Relaxed structures from a DFT study of the reaction O-H* + AlCl3 → O-AlCl2* + HCl (first ligand exchange) on hydroxylated monoclinic HfO2(-111), with 2.3 terminal OH, 2.3 bridging OH and 2.3 H2O per nm²

They can include metastable forms, forms that only their symmetry keeps from distorting, and reference structures, such as a clean host or a free molecule. Many lattices were held, and may come from another functional. Learned potentials proposed many of the starting structures, and made any amorphous part.

A slab (1 Al, 2 Cl, 23 H, 36 Hf and 84 O atoms), relaxed in r2SCAN+rVV10 with the first 54 atoms held:
146
Lattice="11.8704 0 0 -4.9449 11.0328 0 0 0 27.5" pbc="T T F"
H 5.781 0.335 6.001
H 0.175 4.016 6.002
H 6.436 7.677 6
H 2.74 1.61 6.149
H 3.403 8.965 6.148
O 3.085 2.509 6.249
H 2.27 3.106 6.204
H 9.008 5.277 6.155
H 8.532 6.772 6.204
O 3.746 9.864 6.249
H 2.93 10.46 6.204
O -2.521 6.178 6.25
O 6.57 0.337 6.549
O 7.226 7.679 6.548
O 0.964 4.016 6.55
H 7.351 2.435 6.778
H 1.745 6.111 6.779
H -3.86 9.795 6.774
O 7.866 3.129 7.224
O 2.26 6.805 7.224
O -3.345 10.486 7.223
O 10.631 0.476 7.784
O 5.026 4.154 7.785
O -0.58 7.831 7.784
O 4.208 0.469 7.934
O -1.398 4.146 7.936
O 4.867 7.824 7.936
Hf 9.511 2.274 8.338
Hf 3.906 5.952 8.338
Hf -1.699 9.63 8.337
Hf 3.778 2.548 8.42
Hf -1.828 6.225 8.42
Hf 4.438 9.903 8.42
O 8.237 0.675 8.486
O 2.632 4.353 8.487
O -2.974 8.031 8.483
Hf 6.253 0.118 8.598
O 1.75 1.951 8.561
Hf 0.649 3.796 8.598
O 8.016 5.628 8.565
Hf 6.913 7.473 8.598
O 2.41 9.307 8.561
Hf 0.501 0.396 8.9
Hf 6.766 4.074 8.9
Hf 1.161 7.751 8.899
O 5.815 2.093 9.198
O 0.21 5.771 9.199
O 6.476 9.449 9.198
O -0.583 2.231 9.48
O 5.682 5.909 9.48
O 0.077 9.586 9.479
O 8.479 3.11 9.806
O 2.873 6.789 9.806
O -2.731 10.466 9.805
O 4.411 10.233 10.449
O 3.748 2.869 10.452
O -1.854 6.544 10.464
O 6.622 0.164 10.831
O 1.016 3.866 10.837
O 7.289 7.524 10.834
O 0.2 0.302 11.025
O 6.471 3.975 11.022
O 0.867 7.643 11.025
Hf 5.467 1.996 11.349
Hf 6.127 9.353 11.348
Hf -0.145 5.678 11.36
O 4.852 7.769 11.525
O 4.205 0.417 11.57
Hf -0.266 2.318 11.645
O -1.41 4.09 11.551
Hf 5.999 5.984 11.6
Hf 0.393 9.655 11.615
Hf 8.516 3.489 11.813
O 4.042 5.375 11.844
Hf 2.906 7.176 11.805
O -1.558 9.04 11.835
Hf -2.705 10.857 11.798
O 9.668 1.681 11.885
Hf 8.392 0.091 12.033
Hf 2.788 3.783 12.029
Hf -2.814 7.46 12.048
O 1.766 1.835 12.356
O 8.036 5.491 12.376
O 2.423 9.168 12.382
O 7.235 1.939 12.557
O 1.619 5.617 12.617
O -3.969 9.305 12.551
O 4.502 2.908 12.928
O 5.118 10.174 12.932
O -1.087 6.538 12.977
O 6.067 6.468 13.587
O 0.425 10.033 13.624
O -0.174 2.859 13.658
O 8.836 3.554 13.943
O 3.249 7.255 13.929
O -2.337 10.952 13.908
O 8.039 0.011 14.18
O 2.455 3.701 14.187
O -3.182 7.418 14.181
O 0.176 0.177 14.529
Hf 1.51 1.719 14.487
Hf 7.754 5.42 14.483
Hf 2.143 9.076 14.514
Hf 7.604 1.991 14.766
O 6.498 3.844 14.815
Hf 2.066 5.667 14.774
O 0.902 7.485 14.803
Hf -3.605 9.415 14.759
O 5.632 1.428 14.897
Hf 4.498 3.247 14.952
Hf -1.144 7.011 15
Hf 5.144 10.611 14.95
Hf 5.027 7.234 15.088
O 6.342 8.813 15.086
Hf -0.604 10.893 15.098
Hf -1.3 3.497 15.198
O 9.631 1.631 15.42
O 4.058 5.338 15.394
O -1.567 9.002 15.418
O 0.096 5.136 15.498
O -2.359 5.358 15.474
O 3.253 1.657 15.627
O 3.891 9 15.609
O 0.453 2.479 16.095
O 6.602 6.262 16.162
O 1.049 10.018 16.181
H 6.315 5.519 16.711
O -3.616 10.159 16.71
H 1.585 10.669 16.661
O 7.306 1.89 16.838
O 1.948 5.651 16.91
H 0.642 2.371 17.029
H 6.069 2.675 17.14
O 5.182 3.222 17.125
O -0.744 6.95 17.138
H 6.83 10.517 17.08
O 5.833 10.784 17.071
H 10.742 0.695 17.279
H 8.074 2.023 17.405
Al 0.214 5.469 17.406
H -3.068 9.704 17.355
H 2.657 5.7 17.556
H -0.54 7.756 17.619
H 4.578 2.798 17.744
Cl -1.398 3.811 17.818
Cl 0.739 5.531 19.531
